Calculated properties

orthorhombic PbReO4Cl (No. 31) by r2SCAN => calculated band gap 3.8 eV
tetragonal Ca4OF6 (No. 137) by r2SCAN => density 3.05 g/cm³, energy above competing phases 26 meV/atom, cohesive energy 5.53 eV/atom